{"formula": "wurtzite GaN", "sg": "P63mc", "case": "As on N's site next to Mg on Ga's site, charge 0, spin 1/2, about C3v symmetry, nucleus: Ga with 4 N at 1.91 to 1.96 Å, 3.7 Å from the atom with the most spin, mean of 6 alike", "xc": "PBEsol on HSE06 geometries", "remark": "the isotropic part lacks core polarization", "isotropic hf interaction constant a of ⁶⁹Ga [MHz]": -8.78, "dipolar hyperfine coupling T(⁶⁹Ga) (A∥ = A_iso + 2T) [MHz]": 0.29}
{"formula": "β-Ga2O3", "sg": "C2/m", "case": "N on O's site next to Sn on Ga's site, charge +1, spin 1/2, on the Ga site with 6 O at a mean 2.00 Å and the O site with 3 Ga at a mean 1.87 Å, about Cs symmetry, nucleus: Ga with 4 O at 1.82 to 1.89 Å, 3.46 Å from the atom with the most spin, mean of 2 alike", "xc": "hybrid DFT (HSE06)", "remark": "the isotropic part lacks core polarization", "isotropic hf interaction constant a of ⁶⁹Ga [MHz]": -7.38, "dipolar hyperfine coupling T(⁶⁹Ga) (A∥ = A_iso + 2T) [MHz]": 0.35}
{"formula": "ZB gallium arsenide", "case": "gold replacing gallium (AuGa), charge +1, spin 3/2, about C3v symmetry, nucleus: Ga with 4 As at 2.45 to 2.46 Å, 4.03 Å from the atom with the most spin, mean of 6 alike", "xc": "r2SCAN on HSE06 geometries", "remark": "the ground state is unsure; the isotropic part lacks core polarization; in a test radical the isotropic part was over 25% off the all-electron value", "isotropic hf interaction constant a of ⁶⁹Ga [MHz]": -6.74, "dipolar hyperfine coupling T(⁶⁹Ga) (A∥ = A_iso + 2T) [MHz]": 1.75}